Calculated properties

* Mo(acac)3* on Mo(110) with 9.1 H* per nm², 1.75 nm² cell, acac: acetylacetonate: r2SCAN+rVV10//rev-vdW-DF2 (remark: the same calculation in rev-vdW-DF2 missed its lab check on clean surfaces) adsorbate binding energy (negative = attractive) -5.70 eV, change in adsorption energy relative to the clean surface (positive = weaker binding) 1.59 eV